Crystal & System & Method & Remark & Result \\
\hline
a-In–Ga–Zn–O with cation ratio In:Ga:Zn = 1:3:6 & O atom (bonded to 1 Ga and 3 Zn; 3.17 Å from the defect) at interstitial H (charge -1; as a hydroxyl; nearest metals Zn at 2.6 Å, Zn at 2.6 Å, Zn at 2.6 Å, Ga at 2.6 Å and Zn at 2.8 Å) & LAK on r2SCAN geometries & such values missed their lab check; a learned potential made the glass; it may ionize in a larger cell; metals trap two of the electrons, and in HSE06 such forms are almost never as stable as charge +1; includes a lasting rearrangement of the glass & quadrupole coupling C_Q of ¹⁷O -2.50 MHz \\
amorphous indium zinc oxide with an atomic In:Zn ratio of 2:1 & O atom (bonded to 3 In; 3.52 Å from the defect) at interstitial H (charge -1; as H on metal; nearest metals In at 1.7 Å, Zn at 1.8 Å, In at 2.1 Å, In at 3.3 Å and In at 3.4 Å) & LAK on r2SCAN geometries & such values missed their lab check; a learned potential made the glass; usually not the lowest form at this charge & quadrupole coupling C_Q of ¹⁷O 4.03 MHz \\
amorphous indium gallium oxide with an atomic In:Ga ratio of 1:2 & O atom (bonded to 2 In and 1 Ga at 1.82 to 2.15 Å), quenched sample no. 6, free of defects & LAK on r2SCAN geometries & such values missed their lab check; a learned potential made the glass & quadrupole coupling C_Q of ¹⁷O 4.86 MHz \\
amorphous In-Ga-Zn oxide (In:Ga:Zn = 3:1:1) & O atom (bonded to 2 In and 1 Zn at 1.84 to 2.04 Å), defect-free, quenched sample 8 & LAK on r2SCAN geometries & such values missed their lab check; a learned potential made the glass & quadrupole coupling C_Q of ¹⁷O 4.97 MHz \\
amorphous In-Zn oxide (In:Zn = 5:1) & O atom (bonded to 3 In; 3.27 Å from the defect) at an O vacancy holding two H (charge +2; as one H on metal and a hydroxyl; the missing O was bonded to 3 In; nearest metals In at 1.9 Å, In at 2.2 Å, In at 2.7 Å, In at 3.1 Å and In at 3.3 Å) & LAK on r2SCAN geometries & such values missed their lab check; a learned potential made the glass & quadrupole coupling C_Q of ¹⁷O 5.17 MHz \\
InGaZnO$_{4}$ (amorphous) & O atom (bonded to 1 In, 1 Ga and 1 Zn; 2.67 Å from the defect) at interstitial H (charge +1; as a hydroxyl; nearest metals Ga at 2.6 Å, In at 2.7 Å, In at 2.7 Å, Ga at 3.0 Å and Zn at 3.4 Å) & HSE06 on r2SCAN geometries & such values missed their lab check; a learned potential made the glass; includes a lasting rearrangement of the glass & quadrupole coupling C_Q of ¹⁷O 5.60 MHz \\
a-In–Ga–Zn–O with cation ratio In:Ga:Zn = 1:1:4 & O atom (bonded to 1 In, 1 Ga and 2 Zn; 3.72 Å from the defect) at interstitial H (charge +1; as a hydroxyl; nearest metals Zn at 2.4 Å, In at 2.5 Å, Zn at 2.5 Å, In at 2.6 Å and Zn at 2.7 Å) & r2SCAN meta-GGA & such values missed their lab check; a learned potential made the glass; includes a lasting rearrangement of the glass & quadrupole coupling C_Q of ¹⁷O 3.61 MHz; field-gradient asymmetry η 0.36 \\
a-In–Ga–Zn–O with cation ratio In:Ga:Zn = 4:1:1 & O atom (bonded to 1 In and 2 Zn; 3.40 Å from the defect) at an O vacancy (charge 0; the missing O was bonded to 2 In and 1 Ga; nearest metals In at 1.3 Å, In at 1.9 Å, Ga at 2.6 Å, Zn at 3.1 Å and In at 3.9 Å) & r2SCAN meta-GGA & such values missed their lab check; a learned potential made the glass & quadrupole coupling C_Q of ¹⁷O 5.45 MHz; field-gradient asymmetry η 0.07 \\
a-In–Ga–Zn–O with cation ratio In:Ga:Zn = 2:3:1 & O atom (bonded to 2 In and 1 Ga at 1.83 to 2.13 Å), quenched sample no. 6, free of defects & r2SCAN with semicore states & such values missed their lab check; a learned potential made the glass & quadrupole coupling C_Q of ¹⁷O 4.99 MHz \\
amorphous In-Zn oxide (In:Zn = 1:3) & O atom (bonded to 4 Zn; 2.95 Å from the defect) at an O vacancy holding two H (charge +2; as one H on metal and a hydroxyl; the missing O was bonded to 4 Zn; nearest metals Zn at 1.9 Å, Zn at 1.9 Å, Zn at 2.1 Å, Zn at 3.2 Å and Zn at 3.4 Å) & r2SCAN meta-GGA & such values missed their lab check; a learned potential made the glass & quadrupole coupling C_Q of ¹⁷O 1.94 MHz; field-gradient asymmetry η 0.67 \\
amorphous indium gallium oxide with an atomic In:Ga ratio of 2:1 & O atom (neighbours Ga at 1.93 Å (which has 5 O), In at 2.08 Å (5 O), Ga at 2.21 Å (4 O), In at 2.40 Å (6 O); 3.01 Å from the defect) at interstitial H (charge -1; as H on metal; nearest metals Ga at 1.6 Å, In at 2.1 Å, Ga at 3.0 Å, Ga at 3.1 Å and Ga at 3.4 Å) & HSE06 on r2SCAN geometries & such values missed their lab check; a learned potential made the glass; usually not the lowest form at this charge; the sign means little, as η is near 1 & quadrupole coupling C_Q of ¹⁷O -2.71 MHz; field-gradient asymmetry η 0.90 \\
amorphous In-Ga oxide (In:Ga = 1:5) & O atom (bonded to 3 Ga; 3.87 Å from the defect) at interstitial H (charge -1; as a hydroxyl; nearest metals Ga at 2.3 Å, Ga at 2.7 Å, Ga at 2.7 Å, Ga at 2.7 Å and In at 2.8 Å) & r2SCAN meta-GGA & such values missed their lab check; a learned potential made the glass; metals trap two of the electrons, and in HSE06 such forms are almost never as stable as charge +1; includes a lasting rearrangement of the glass; the sign means little, as η is near 1 & quadrupole coupling C_Q of ¹⁷O 3.76 MHz; field-gradient asymmetry η 0.97 \\